First-principles data

| Formula | Case | Theory | Remark | Ti 2p core-level shift (CLS) referenced to the same atom in the defect-free cell [eV] |
|---|---|---|---|---|
| sandwich of non-crystalline HfO2 between TiN(001) slabs (oxygen content raised by 5.2 atoms per nm²) | Ti atom (bonded to 5 O at 1.77 to 2.49 Å and 1 N at 2.23 Å; bonded to the added O; 2.0 Å into the amorphous HfO2 from the electrode's outer plane) at interstitial O (1.5 Å into the amorphous HfO2 from the electrode's outer plane) in a stack | LAK ΔSCF on r2SCAN geometries | atoms' shifts narrowly missed their lab check; one small model of the interface; the stack has a lower, rebuilt form; includes a wider rearrangement of the stack; atoms move off their sites; a final state screened by an electron from the metal, up to 1 eV under the poorly screened one | 0.78 |